Computed values

compound & system & theory & remark & result \\
\hline
clean (110) facet of Mo & reaction [C8H17S]* + MoCl5 → Cl* + [C8H17S]MoCl4* at a full inhibitor layer of 1-octanethiol (bound by OctSH → C8H17S* + ½ H2; 5.9 per nm²), less one molecule per cell,, 1.54 nm² cell & r2SCAN+rVV10 & not checked against measurements; the reference layer relaxed to a lower form & reaction energy (from the separated reactants to the adsorbed products) -3.93 eV; reaction energy (from the separated reactants to the separated products) 1.27 eV \\
clean (0001) facet of Ru & reaction Ru(tmm)(CO)3 → Ru(tmm)(CO)3* (between the inhibitors; Ru(tmm)(CO)3 = tricarbonyl(trimethylenemethane)ruthenium) at a full inhibitor layer of trimethylamine (bound by NMe3 → C3H8N* + ½ H2; 3.2 per nm²), less one molecule per cell,, 1.57 nm² cell & optB88-vdW//r2SCAN+rVV10 & not checked against measurements; other bonds change too & reaction energy (from the separated reactants to the adsorbed products) -2.68 eV \\